Computed values

crystal; symmetry; system; theory; remark; lattice thermal conductivity at 300 K (with only the defect's force-constant change) [W/(m K)]
3C-SiC; F-43m; Ir on C's site, charge +1, no free-carrier scattering, 1e20 defects/cm³; PBEsol (partly with r²SCAN force constants) + T-matrix and Boltzmann transport; "the same calculation in r2SCAN missed its lab check on dopants that give free carriers; the defect's scattering is probably a little low; from a small supercell, whose images affect the defect strongly"; 271